First-principles data

Formula	Case	Theory	Remark	Electron affinity [eV]
ordered Mo₀.₇₅W₀.₂₅S₂	two-dimensional (2D) nanosheet	PBEsol	-	4.2
InGaS2	sheet, -1% biaxial strain in its plane	RPBE	doubtful	4.5